DFT results

the reaction Al(N(CH3)2)3Cl* → Al(N(CH3)2)2Cl* + N(CH3)2* on Al/Cu-terminated η2-CuAl(001) (axes b < c < a) was studied in RPBE//rev-vdW-DF2 (remark: this method puts whole depositions too far uphill), where its reaction energy for separately adsorbed reactants and products equals -0.50 eV.
decomposition of adsorbed CCH2CHCCCHCHC to adsorbed CCH2CHCC and adsorbed CHCHC on the Ir(100) surface was studied in optB88-vdW//rev-vdW-DF2 (remark: not checked against measurements), where its reaction energy for separately adsorbed reactants and products equals 0.35 eV.
Within RPBE//rev-vdW-DF2, the reaction Hf(NH2)Cp2Cl2* → HfCp2Cl2* + NH2* on Hf/N-terminated HfN(100) (remark: this method puts whole depositions too far uphill; an adsorbate's ring lies on the surface, and has nearly left its metal) is found to have a reaction energy for separately adsorbed reactants and products of -0.19 eV.
Within rev-vdW-DF2, the reaction Si2H6* → SiH3SiH2* + H* on Si-terminated IrSi(011) (axes b < a < c) precovered with 2.5 CH2CHCH2 per nm² (1.57 nm² cell) (remark: not checked against measurements; it may split as it lands) is found to have a reaction energy for separately adsorbed reactants and products of -1.98 eV.